Computed values

GGA-PBEsol gives the band of the O-H stretch of OH bonded to Si (one mode per cell) at the reacting site before the step Hf-O-H* + HfCl4 → Hf-O-HfCl3* + HCl (earlier: HfCl4 binds at O-H and loses Cl as HCl, then H2O replaces the grafted group's Cl with OH, releasing HCl (three times)) on OH-terminated α-cristobalite SiO2(101) with 4.9 single Si-OH groups per nm² (lateral cell size 1.6 nm²) (remark: such values missed their lab check in r2SCAN+rVV10) a harmonic normal-mode frequency of 3670 cm-1.